Q: What does HSE06 give for a substitutional C impurity at the Se site (CSe) in GeAsSe [Pnna, #52] (remark: this charge state isn't settled)?
A: The shortest C–Ge separation, defect charge -2 is 1.90 angstrom and the off-center distance of the C dopant, charge state -2 is 0.96 angstrom.

Q: What does r²SCAN ΔSCF on HSE06 geometries give for an Al atom (bonded to 4 O at 1.70 to 1.93 Å; 2.6 Å from the defect's centre; 3.0 Å into the amorphous Al2O3 from the interface) at an O vacancy (charge +2; 0.6 Å into the amorphous Al2O3 from the interface) in a stack of amorphous SiO₂ with an amorphous Al₂O₃ overlayer (remark: atoms' shifts narrowly missed their lab check; one small model of the interface; the frozen core made Al's shifts 12% off in test molecules)?
A: The Al 2p XPS peak shift toward higher binding energy from the average position inside the amorphous Al₂O₃ before the defect is introduced is 1.35 eV.

Q: What does r2SCAN give for a freestanding 1.04 nm thick membrane with (100) surface orientation, made of AlRu [Pm3̄m, #221] (7-atomic-layer slab with two Al-terminated surfaces) (remark: not checked against measurements)?
A: The energy per atom relative to the bulk crystal at 0 K (excess atoms referenced to Al metal) is 0.104 eV per atom and the 0 K surface excess energy per nominal area with a metallic Al reservoir for off-stoichiometric atoms is 0.66 J m⁻².

Task: estimate the rev-vdW-DF2 result for CH₃C(CH₂)OH(a) → CH₃C(CH)OH(a) + H(a) on the Ru(0001) facet (remark: this method missed its lab check).
Answer: forward activation barrier from the adsorbed reactant 0.23 eV and saddle-point energy with respect to the gaseous reactant -1.33 eV

Q: What does scalar-relativistic MP2 give for a free pair of neutral potassium and rubidium atoms (lowest-lying state found, measured from the free-atom dissociation limit) (remark: not checked against measurements)?
A: The pair interaction energy at an interatomic distance of 0.9 Å is 212.2 eV, the pair interaction energy at an interatomic distance of 1 Å is 144.2 eV, the pair interaction energy at an interatomic distance of 1.1 Å is 100.4 eV, the pair interaction energy at an interatomic distance of 1.2 Å is 72.60 eV, the pair interaction energy at an interatomic distance of 1.3 Å is 51.88 eV and the pair interaction energy at an interatomic distance of 1.4 Å is 37.56 eV.

Q: What does HSE06 on r²SCAN geometries give for an O atom (bonded to 4 In; 2.79 Å from the defect) at interstitial H (charge -1; as H on metal; nearest metals In at 1.7 Å, Zn at 2.3 Å, Ga at 3.0 Å, In at 3.4 Å and In at 3.4 Å) in amorphous 2:1:1 indium-gallium-zinc oxide (remark: such values missed their lab check; a learned potential made the glass; usually not the lowest form at this charge)?
A: The electric quadrupole coupling constant C_Q of the O-17 nucleus is -2.01 MHz.

Q: What does PBE0-D3(BJ)//ωB97X-D3(BJ) give for the reaction Mo(CO)₄(OH₂)(g) → Mo(CO)₃(OH₂)(g) + CO(g) (remark: not checked against measurements)?
A: The BDE at 0 K is 1.65 eV.

Task: estimate the RPBE on r²SCAN geometries result for vacancy-mediated Zn diffusion in ZrN [Fm3̄m, #225] (substitutional on the N site, paired with a N vacancy, chemical potentials limited by the elemental phases or spontaneous vacancy formation, competing compounds neglected) (remark: the same calculation in r2SCAN missed its lab check; diffusion in real samples may be far faster).
Answer: Q with thermal equilibrium vacancies (Zr-rich limit) 2.70 eV and Q with thermal equilibrium vacancies (N-rich limit) 4.67 eV

Q: What does r²SCAN-D4//ωB97X-D3(BJ) give for gaseous MnCl2⁺ (quintet, cation of: manganese dichloride)?
A: The electronic energy difference E(septet) − E(quintet) is 0.86 eV.

Q: What does rev-vdW-DF2 give for the reaction SiCl3* → SiCl2* + Cl* on Ir(111)?
A: The dTS(Cl-Si), breaking bond is 2.49 angstrom, the ν‡ (magnitude of the imaginary frequency, fixed slab) is 81 cm-1, the Bader charge on the adsorbate in the transition state (net) is 0.37 e and the ZPE(TS) − ZPE(reactant state) is -0.02 eV.

Task: estimate the r²SCAN with HSE06 band edges result for Pd on Ga's site in α-Ga2O3 [R-3c].
Answer: no-phonon line energy for hole trapping by the defect in charge state 0 2.97 eV, lattice relaxation energy for hole capture by the 0 charge state 1.06 eV, mean phonon energy of the q → q + 1 hole-capture transition with q = 0 61 meV, lower-bound estimate of the Huang–Rhys parameter S for hole trapping in charge state 0 17.3, classical energy barrier for hole capture by multiphonon emission at charge 0 0.85 eV and emission linewidth at room temperature for hole capture by the 0 charge state 0.66 eV

Task: estimate the HSE06 on r²SCAN geometries result for an H atom (of a hydroxyl; nearest O at 0.967 and 2.44 Å; its O has Zn at 1.96 Å (which has 4 O), Zn at 1.97 Å (4 O)) at interstitial H (charge -1; as a hydroxyl; nearest metals Zn at 2.4 Å, Zn at 2.4 Å, Zn at 2.6 Å, Zn at 2.8 Å and Zn at 2.9 Å) in amorphous indium zinc oxide with an atomic In:Zn ratio of 1:5 (remark: such values missed their lab check, which had only other elements; a learned potential made the glass; it may ionize in a larger cell; metals trap two of the electrons, and in HSE06 such forms are almost never as stable as charge +1; includes a lasting rearrangement of the glass).
Answer: ²H quadrupole coupling C_Q (eQV_zz/h) 0.302 MHz and η (EFG) 0.02

Q: What does LC-ωPBE-D3(BJ)/SMD//B3LYP-D4 give for the aqueous cleavage of the Si-O bond of Si(OSiH3)F2-OSiH3 (a cluster model of SiO2) by HF (3 further explicit waters, etchant at 1 mol/L, associative path) (remark: this method missed its lab check)?
A: The Δ‡G at 25 °C (greatest increase from the reactants or any preceding local minimum) is 49.0 kJ/mol and the per-bond log10 TST rate (rate in s⁻¹) for 1 M etchant at T = 25 °C is 4.2.

Task: estimate the r2SCAN result for an O atom (bonded to 4 Zn; 3.38 Å from the defect) at interstitial H (charge +1; as a hydroxyl; nearest metals Zn at 2.4 Å, Zn at 2.5 Å, Zn at 2.5 Å, Zn at 2.6 Å and Zn at 2.6 Å) in amorphous gallium zinc oxide with an atomic Ga:Zn ratio of 1:5 (remark: not checked against measurements; a learned potential made the glass; without the cell's charged background, about 0.2 eV higher per unit of positive charge; with the core hole its sign may differ).
Answer: initial-state ΔBE(O 1s) vs. the O mean in the defect-free film 0.15 eV and initial-state O 1s core-level binding energy shift relative to the same atom in the defect-free structure 0.17 eV

Q: What does LAK ΔSCF on r²SCAN geometries give for an O atom (bonded to 3 Ti at 2.08 to 2.16 Å, 1 Al at 2.11 Å and 1 Hf at 2.15 Å; bonded to the added Al; 1.2 Å outside the electrode's outer plane that the polarization points towards) at Al on N's site (in the electrode's outer plane that the polarization points towards) in a stack of orthorhombic Hf0.5Zr0.5O2 between TiN(111) electrodes with 5.6 more O per nm² (remark: atoms' shifts narrowly missed their lab check; one small model of the interface; the oxide has a head-to-head domain wall; includes a wider rearrangement of the stack; atoms move off their sites; the shift's zero is unsure by a few tenths of an eV)?
A: The core-level O 1s binding-energy shift (relative to the mean line 3 to 5.5 Å from the metal in the orthorhombic Hf0.5Zr0.5O2 without the defect) is 0.04 eV.

Task: estimate the r2SCAN result for F on O's site next to a vacancy of O in monoclinic HfO2 [P21/c] (charge -1, on the O site with 4 Hf at 2.14 to 2.25 Å and the O site with 3 Hf at 2.04 to 2.14 Å, atom: Hf with 5 O at 2.07 to 2.25 Å and 1 F at 2.22 Å, 1.9 Å from the defect).
Answer: ground-state Bader charge of Hf 1.72 e and Hf Bader charge variation ΔQ with respect to the perfect lattice -0.93 e